DFT results

short-circuited Ru(0001)/Pca2_1-Hf0.5Zr0.5O2(111)/Ru(0001) heterostructure, 6 cation planes thick, ordered alloy, hcp Ru strained to fit the film, abrupt single-domain model, polarization counted from cubic fluorite, with 1/2 O removed and 1/2 F added for each outermost cation at its top interface, at the bottom electrode by PBEsol with a finer k-mesh on r²SCAN+rVV10 geometries (remark: the same calculation in r2SCAN+rVV10 missed its lab check; includes any change in the interface's bonding) -> switching-induced shift of the electron injection barrier (P away from minus toward the electrode) -0.23 eV
short-circuited Mo(110)/Pca2_1-Hf0.5Zr0.5O2(001)/Mo(110) heterostructure, 8 cation planes thick, ordered alloy, bcc Mo strained to fit the film, abrupt single-domain model, polarization counted from cubic fluorite, with 1/2 N added for each outermost cation at its top interface, at the bottom electrode by PBEsol on r²SCAN+rVV10 geometries (remark: the same calculation in r2SCAN+rVV10 missed its lab check; includes any change in the interface's bonding) -> switching-induced shift of the electron injection barrier (P away from minus toward the electrode) 0.12 eV